Calculated properties

| Compound | Symmetry | Case | Theory | Result | experiment |
|---|---|---|---|---|---|
| (011)-oriented orthorhombic V3O7F surface | Pmmn | - | DFT (r2SCAN) | surface formation energy 0.12 J m-2 | - |
| triclinic UWO6 | P-1 | NSP calculation | r²SCAN+U | E_f -2.75 eV atom⁻¹ | - |
| monoclinic VO2F | C2/m | - | r²SCAN+U | E_f -2.42 eV atom⁻¹ | - |
| rhombohedral Li2Sr5Ca10Si4S18 | R-3m | - | an independent-particle absorption spectrum (r²SCAN+rVV10, shifted to HSE06's gap) | calculated absorption onset relative to the band gap 0.04 eV; refractive-index anisotropy at 589 nm 0.039; refractive index n (λ = 589 nm) 2.37 | - |
| rhombohedral Pr2MgNiO6 | R-3 | element: Ni | r²SCAN, harmonic | one-dimensional root-mean-square displacement of nickel at 298 K from r2SCAN 0.05 angstrom | - |
| rhombohedral Al7B18 | R-3m | - | DFT (r2SCAN) | E_f -0.02 eV atom⁻¹ | - |
| O′3-Na3Ni2SbO6 | - | - | r²SCAN+U | atomic volume 10.8 A^3/atom | - |
| orthorhombic CsGaSCl2 | Pnma | - | hybrid DFT (HSE06) | atomic volume 34.2 A^3/atom | - |
| monoclinic K2MoO2F4 | Cm | gap: G0W0 | the Bethe-Salpeter equation (on r²SCAN's bands) | S1 exciton binding energy (BSE) 3.610 eV; energy of the first non-dark singlet exciton relative to the lowest singlet 973 meV; ΔEST 218.4 meV | - |
| trigonal PdPt4Ga12 | P-3m1 | - | DFT (r2SCAN) | magnetic moment 0.00 μB/atom | - |
| cubic Bi2O3 | Pa-3 | - | DFT (r2SCAN) | static εr 20.6 | Bi2O3 (P21/c): static permittivity = 18.2 (298 K, at 2 MHz) |
| (012)-oriented triclinic LiMoOCl2F3 surface | P-1 | - | r²SCAN+rVV10 | surface formation energy 0.26 J m-2 | - |
| monoclinic Au2TeI6 | C2/c | - | hybrid DFT (HSE06) | calculated direct gap Eg^dir 1.66 eV | - |
| γ-In2Se3 | P61 | - | r²SCAN+rVV10 | magnetic moment 0.00 μB/atom | - |
| triclinic Ga11Ti2V11O48 | P1 | - | DFT (r2SCAN) | bulk modulus B 173 GPa | - |
| Li3TaTe4 | P-43m | - | r²SCAN+rVV10 | pressure coefficient of the mean refractive index 124.94 10⁻³ per GPa; largest stress-optical coefficient 16.4 per TPa; highest AO figure of merit for longitudinal acoustic waves 287.69 10⁻¹⁵ s³/kg; Brillouin figure (n⁷p²/ρv)_max 1444.7 10⁻⁹ m² s/kg | - |
| MgIrIn2 | Fm-3m | - | DFT (r2SCAN) | E_f -0.15 eV atom⁻¹ | - |
| monoclinic Ca4MgAl10C10 | C2/m | - | DFT (r2SCAN) | E_f -0.31 eV atom⁻¹ | - |
| LiAgIn2Te4 | I-4 | - | DFT (r2SCAN) | shear modulus G 13 GPa; Young's modulus E 34 GPa | - |
| monoclinic KInP | C2/m | - | r²SCAN+rVV10 | D_calc 3.58 g/cm3; ΔE vs. competing phases -56 meV per atom; cohesive energy 2.89 eV atom⁻¹ | - |
| tetragonal ScHfN2 | I41/amd | spin-orbit: if heavy | the bands' velocities (r²SCAN, with PBEsol's spin-orbit correction) | Drude plasma energy at the r2SCAN level, with any correction for the spin-orbit interaction 6.75 eV | - |
| orthorhombic CaLa(O2)2F | Cmcm | - | DFT (r2SCAN) | D_calc 4.66 g/cm3; ΔE vs. competing phases 120 meV per atom; cohesive energy 5.21 eV atom⁻¹ | - |
| orthorhombic YMoB4 | Pbam | - | hybrid DFT (HSE06) | lattice contribution to the a-axis thermal conductivity at 300 K (HSE06 + BTE) 48.73 W/m·K; lattice thermal conductivity κb at 300 K from HSE06 BTE calculations 44.70 W/m·K; lattice thermal conductivity along the c axis at 300 K (BTE, HSE06) 54.41 W/m·K; phonon mean free path at 50% cumulative lattice thermal conductivity at 300 K (BTE, HSE06) 227.4 nm; κL,avg (300 K, isotopically pure, BTE, HSE06) 53.46 W/m·K; relative weight of the four-phonon channel in the scattering of phonons that carry heat, from HSE06-based Boltzmann transport at 300 K 1.7 % | - |
| cubic Co2Pt6BeSi3 | F-43m | - | DFT (r2SCAN) | D_calc 13.45 g/cm3; ΔE vs. competing phases 65 meV per atom; cohesive energy 5.70 eV atom⁻¹; N(EF) 0.28 per eV per atom | - |